Simulation summary

baddeleyite (ZrO2), Ir dopant on a Zr site, net spin 1 μB at charge -2 and 0 μB at charge -3
functional: HSE
remark: one charge is never the lowest (negative U); such energies were too low in their lab check
vertical photoluminescence energy for electron capture at charge -2: 0.48 eV
vertical defect-to-conduction-band transition energy, initial charge -3: 2.23 eV

monoclinic HfO2, W dopant on a Hf site neighboring a Hf vacancy defect, net spin 2 μB at charge +2 and 1 μB at charge +1
functional: HSE
remark: the same atoms are lower as another defect; the pair isn't bound at some charges; such energies were too low in their lab check
vertical photoluminescence energy for electron capture at charge +2: 3.16 eV